Calculated properties

Q: What does hybrid DFT (HSE06) give for a Rh-for-In substitution in c-indium(III) oxide (charge +2, spin 1, on the In site with 6 O at a mean 2.18 Å, about Ci symmetry, nucleus: Rh with 6 O at 1.87 to 2.03 Å, part of the defect and with the most spin) (remark: transition-metal guests' couplings missed their lab check; the orbital term is left out, and may be large)?
A: The principal ¹⁰³Rh hyperfine value (smallest in size) is 14.0 MHz, the principal ¹⁰³Rh hyperfine value (middle in size) is 44.1 MHz, the principal ¹⁰³Rh hyperfine value (largest in size) is 46.3 MHz and the core-polarization part of the isotropic ¹⁰³Rh hyperfine coupling is 12.9 MHz.